Computed values

α-quartz SiO<sub>2</sub>, B<sub>i</sub>, lowest-energy configuration for each charge state
functional: HSE06 hybrid DFT
remark: it may have changed its form; not checked against measurements
CTL (+1/-1) referenced to the valence band edge, +2% in-plane biaxial strain on (001): 4.660 eV

alpha-Al<sub>2</sub>O<sub>3</sub> (R-3c), C<sub>Al</sub>, lowest-energy configuration for each charge state
functional: HSE06 hybrid DFT
remark: the supercell may bias an open shell's anisotropy; a charge isn't stable at this strain; not checked against measurements
CTL (0/-1) referenced to the valence band edge, +2% in-plane biaxial strain on (001): 4.625 eV

polar orthorhombic HfO<sub>2</sub> (Pca2<sub>1</sub>), W<sub>Hf</sub>, lowest-energy configuration for each charge state
functional: HSE06 hybrid DFT
remark: the supercell may bias an open shell's anisotropy; it may have changed its form; not checked against measurements
CTL (+1/0) referenced to the valence band edge, +2% in-plane biaxial strain on (001): 3.459 eV

4H-SiC (P63mc), B on C's site next to interstitial F, in its lowest form at each charge
functional: HSE06 hybrid DFT
remark: a charge isn't stable at this strain; not checked against measurements
CTL (+1/0) referenced to the valence band edge, +2% in-plane biaxial strain on (001): 0.504 eV